[r2SCAN] a-GaZnO (Ga:Zn = 5:1), H atom (neighbours Ga at 1.65 Å (which has 4 O), Ga at 1.95 Å (3 O); nearest O at 2.55 and 2.58 Å) at an O vacancy holding one H (charge 0; as H on metal; the missing O was bonded to 3 Ga; nearest metals Ga at 1.8 Å, Ga at 1.9 Å, Ga at 2.5 Å, Ga at 3.0 Å and Zn at 3.0 Å) (remark: a learned potential made the glass; this form is never the stable one in HSE06): Ns↑ − Ns↓ in the atom's PAW sphere = 0.017 electrons
[HSE06] monoclinic hafnium oxide, zirconium–aluminum defect pair (Zr_Hf–Al_Hf), charge 0, spin 1/2, about C1 symmetry, nucleus: Al with 6 O at 1.85 to 2.12 Å, part of the defect, 2.12 Å from the atom with the most spin (remark: a lower, rearranged state exists; the isotropic part lacks core polarization): smallest-magnitude principal component of A(²⁷Al) = -12.8 MHz, intermediate-magnitude principal component of A(²⁷Al) = -15.3 MHz, largest-magnitude principal component of A(²⁷Al) = -15.3 MHz